Task: estimate the r²SCAN result for C2 N2 V3 W1 in P-6m2 (remark: doubtful).
Answer: atomic volume 9 Å³/atom

Task: estimate the r²SCAN result for neptunium monosulfide in Fm-3m (ε_biax = +0.8% in the (001) plane).
Answer: atomic volume 22 Å³/atom

Task: estimate the GGA-PBEsol result for Co1 Fe3 Pt4 in I4/mmm (remark: not the ground state; doubtful: the cells may be in different spin or electronic states, so their differences needn't come from the stated change).
Answer: atomic volume 13 Å³/atom

Q: What does HSE give for Al4 Ni3 Ru1 in P4/mmm?
A: The atomic volume is 12 Å³/atom.